Calculated properties

A (11-20)-oriented surface of MgSn2As2 [R-3m] (t_film = 6.1 Å) was studied in DFT (r2SCAN), where its E_vac − E_VBM equals 4.45 eV. A (100)-oriented surface of In2Ga3PAs4 [Imm2] (t_film = 8.2 Å) was studied in DFT (PBEsol), where its E_vac − E_VBM equals 4.98 eV. A (101)-oriented surface of Rb2NiBr4Cl2 [I4/mmm] (t_film = 17.3 Å) was studied in r2SCAN+rVV10, where its E_vac − E_VBM equals 6.05 eV. A (100)-oriented surface of Al6AsSb5 [C2] (t_film = 12.9 Å) was studied in PBEsol+D3, where its E_vac − E_VBM equals 4.85 eV. Within HSEsol, a sheet of Zr2TiS3Se3 [Cm] (1 layer) is found to have an E_vac − E_VBM of 6.20 eV. A (001)-oriented surface of gadolinium disulfide [P21/c] (t_film = 7.8 Å) was studied in HISS, where its E_vac − E_VBM equals 6.97 eV. Within DFT (r2SCAN), the (001) surface of V2TiO5 [Cmcm] (4.9 Å film) is found to have an E_vac − E_VBM of 3.94 eV. Within HSE12s, an isolated sheet of ZrSnSe4 [Cmc21] (3-layer-thick film) is found to have an E_vac − E_VBM of 5.25 eV. The (010) surface of In3Ga2P4Sb [Cm] (6.2 Å film) was studied in DFT (r2SCAN), where its E_vac − E_VBM equals 5.36 eV. A sheet of W2Mo3S9Se [Cm] (1 layer) was studied in DFT (r2SCAN) (remark: doubtful), where its E_vac − E_VBM equals 5.89 eV. An isolated sheet of ordered In0.25Ga0.75Se was studied in vdW-DF3-opt2 (remark: doubtful), where its E_vac − E_VBM equals 6.11 eV. A (11-20)-oriented surface of CsRhSe2 [R3m] (t_film = 5.8 Å) was studied in SCAN, where its E_vac − E_VBM equals 3.17 eV.